Computed values

We ran hybrid DFT (HSE06) on beryllium on the gallium site adjacent to oxygen on the arsenic site in zinc-blende AsGa (charge -1, spin 1/2, about Cs symmetry, nucleus: As with 4 Ga at 2.44 to 2.46 Å, 2.46 Å from the atom with the most spin) (remark: this charge is never the stable one; the isotropic part lacks core polarization; in a test radical the isotropic part was over 25% off the all-electron value) and found that its principal ⁷⁵As hyperfine value (smallest in size) is 81.8 MHz, its principal ⁷⁵As hyperfine value (middle in size) is 86.5 MHz and its principal ⁷⁵As hyperfine value (largest in size) is 139 MHz.